Simulation summary

Formula  Symmetry  System  Theory  Distance between the Fe-Fe neighbours that the load stretches most (at 0% tensile strain) [Å]  Distance between the Fe-Fe neighbours that the load stretches most (at 1% tensile strain) [Å]  Distance between the Fe-Fe neighbours that the load stretches most (at 2.5% tensile strain) [Å]  Distance between the Fe-Fe neighbours that the load stretches most (at 5% tensile strain) [Å]  Distance between the Fe-Fe neighbours that the load stretches most (at 7.5% tensile strain) [Å]  Distance between the Fe-Fe neighbours that the load stretches most (at 10% tensile strain) [Å]
cubic Fe  No. 229  under [100] uniaxial tensile stress  PBEsol  2.788  2.816  2.858  2.927  2.997  3.067